Computed values

[HSE06] triclinic ordered CsTaTe₀.₅S₀.₅Se₂ (P1): theoretical min. direct gap = 0.557 eV, reciprocal of the direction-averaged inverse hole effective mass = 0.852 mₑ
[HSE06] CdInGaSe2Te2 (C2), -2.4% uniaxial strain along [001]: theoretical min. direct gap = 1.738 eV
[rSCAN] monoclinic HgSb₂S₂Cl₂ (C2/m), lattice fixed to that of HgSb₂Se₂Cl₂: theoretical min. direct gap = 1.528 eV
[HSE06] Ca4Si2Se7S (Pm), +1.6% biaxial strain in the (100) plane, other dimensions held: theoretical min. direct gap = 3.362 eV
[HSE06] hexagonal CaTe (P6₃/mmc), 1.5 GPa: theoretical min. direct gap = 2.807 eV
[HSE06] tetragonal MgBeZn₂O₄ (I4̄2m): theoretical min. direct gap = 3.964 eV
[HSE06] Be2CuAlTe4 (I-42m), at 3 GPa: theoretical min. direct gap = 2.383 eV
[PBEsol] rhombohedral Cs₄ZnP₂ (R3̄m), (0001) in-plane biaxial strain of +1.6%: theoretical min. direct gap = 1.171 eV
[B3PW91] monoclinic Sr₂HgO₂Cl₂ (C2/m), (001) in-plane biaxial strain of -1%: theoretical min. direct gap = 5.694 eV
[HSE06] orthorhombic ordered In₀.₄Al₀.₆As₀.₄Sb₀.₆ (Imm2): theoretical min. direct gap = 1.218 eV, reciprocal of the direction-averaged inverse hole effective mass = 0.175 mₑ
[LDA] triclinic Cu₂BiAlOSe₃ (P1): theoretical min. direct gap = 0.639 eV
[HSE06] triclinic SnC₇Si₄ (P1) (remark: doubtful): theoretical min. direct gap = 0.831 eV
[PBEsol] cubic diamond (C), (110) in-plane biaxial strain of +3%: theoretical min. direct gap = 4.758 eV; vs measured: unstrained C (diamond, Fd-3m): smallest direct gap = 7.02 eV (single crystal, 295 K, type IIb, optical)
[HSE06] TaNiGa (F-43m), -2% biaxial strain in the (001) plane: theoretical min. direct gap = 0.235 eV, energy relative to the unstrained structure = 13.36 meV atom⁻¹, average in-plane stress (σxx + σyy)/2 (tensile > 0) = -7.107 GPa
[GW (G0W0 from PBEsol)] K4ZnP2 (R-3m): theoretical min. direct gap = 2.053 eV
[HISS] tetragonal LiY₂AuO₂Te₂ (P4̄m2), +2.4% strain along [100], no Poisson relaxation: theoretical min. direct gap = 2.276 eV, energy relative to the unstrained structure = 5.086 meV atom⁻¹, σ (uniaxial, tension positive) = 3.371 GPa